DFT results

Crystal  Symmetry  Method  ρ_calc [g/cm^3]  Cohesive energy (E_coh) [eV atom⁻¹]
CrKTe2  R-3m  r2SCAN meta-GGA  4.85  3.03
BiBaCs  P4/nmm  DFT (PBE)  4.70  2.41